Simulation summary

At the r²SCAN level, (100) cleavage through a layer of substitutional Ir on Mo sites in cubic Mo (molybdenum) (space group Im3̄m) (2.52 Ir atoms/nm² (1 per 4 primitive surface cells), charge-neutral supercell, cleaved between atomic layers 1.58 Å apart) (remark: this method missed its lab check; r2SCAN probably overstates the clean faces' magnetism) shows a segregation energy per Ir atom from the bulk to the relaxed fracture surface (negative for an embrittler) of -1.54 eV and a relative change in relaxed cleavage energy compared with the pristine crystal of -9.1 %.